DFT results

Within GGA-PBEsol, a perfect crystal of fcc Cu (pulled normal to (113) at 0 K with the lateral lattice held and no shear, in its smallest cell, which allows no slip) (remark: not checked against measurements) is found to have a maximum normal stress in a first-principles tensile test of 24.0 GPa.
Within transition-state theory on r2SCAN+rVV10, tricarbonyl(trimethylenemethane)ruthenium adsorbed on a full inhibitor layer of N,N-dimethylaniline (bound by PhNMe2 → C8H10N* + ½ H2; 1.9 per nm²), less one molecule per cell, on bare Ru(0001) (1.57 nm² cell, gas at 10 Pa) (remark: not checked against measurements; with estimated vibrations) is found to have a log10 of the equilibrium site occupancy (fraction of sites) by the intact molecule at 250 °C, neglecting reactions of -3.8.
Within r2SCAN+rVV10, the etch step (*Si)SiI3 + HF(g) + H2O(g) → *SiH + H2O(g) + SiI3F(g) (HF breaking the last Si-Si back bond, with H2O as the proton's relay) on H-terminated Si(111) (one H per surface Si atom) (1.15 nm² cell) (remark: the saddle covers only part of the step) is found to have a ZPE correction to the activation energy from the adsorbed state of -0.01 eV and a zero-point energy correction to the TS energy with respect to the isolated reactants of 0.12 eV.
Within transition-state theory on optB88-vdW//r2SCAN+rVV10, the reaction [C5H14NSi]* + Hf(NMe2)4 → NMe2* + [C5H14NSi]Hf(NMe2)3* (Hf(NMe2)4 = tetrakis(dimethylamido)hafnium) at a full inhibitor layer of (dimethylamino)trimethylsilane (bound by SiMe3(NMe2) → SiC5H14N* + ½ H2; 2.0 per nm²), less one molecule per cell, on bare Co(0001) (1.47 nm² cell, gas at 10 Pa) (remark: not checked against measurements; a structure isn't fully relaxed; from a constrained structure, not a true saddle; with estimated vibrations) is found to have a lg(k/s⁻¹) for the reaction starting from the adsorbed state, 250 °C of -9.8.
Within PBE0-D3(BJ)//ωB97X-D3(BJ), the SiH3⁻ + SnH2 fragmentation channel in DEA to gaseous SnH2(SiH3) (remark: not checked against measurements) is found to have an E_th (thermochemical, 0 K) of 0.48 eV.
Within r²SCAN, N_O in amorphous In-Ga-Zn-O (In:Ga:Zn = 2:3:1) (charge -1, as a nitride ion, with N bonded to Ga at 1.86 Å, Ga at 1.95 Å, In at 2.16 Å, In at 2.24 Å) (remark: a learned potential made the glass) is found to have a maximum harmonic wavenumber ν̃_max of the defect atoms, host held fixed of 731 1/cm and a QTAIM charge of that N atom of -1.61 e.
A missing In atom in InP (in its lowest form at each charge) was studied in r²SCAN, where its lowest diagonal component of the elastic dipole tensor in its principal axes, for charge state -2 and a Fermi level at the valence band edge (positive if it swells the crystal) equals -10.5 eV, its median eigenvalue of P_ij for q = -2 and E_F = E_v (positive = lattice expansion) equals -6.0 eV and its P_1 in the -2 charge state for E_F = E_v (elastic dipole principal values ordered P_1 ≥ P_2 ≥ P_3, positive for dilatation of the crystal) equals -6.0 eV.
Within ωB97M-V/C-PCM//B3LYP-D4 with no outer waters, H2O2 binding to [RuO(H2O)5]²⁺ in water (giving [Ru(HO2)(OH)(H2O)4]²⁺ + H2O) (ligand, in any protonation state: peroxide) (remark: not checked against measurements, and ωB97M-V/SMD's mean absolute error on binding constants is 8.1 log units) is found to have a logarithm of the equilibrium constant (log_10 K) at 25 °C of 2.3.